{"formula": "SiO2 film on Si3N4", "case": "N atom (bonded to 2 Si at 1.61 Å with an angle of 122°; 3.3 Å from the defect's centre; 6.4 Å into the amorphous Si3N4 from the other interface) at interstitial Si (charge -2; 5.8 Å into the amorphous Si3N4 from the interface) in a stack", "xc": "r2SCAN ΔSCF on HSE06 geometries", "remark": "atoms' shifts narrowly missed their lab check; one small model of the interface; includes a wider rearrangement of the stack; a bond of the stack has broken", "defect-induced shift in the N 1s binding energy of the same atom [eV]": -3.34}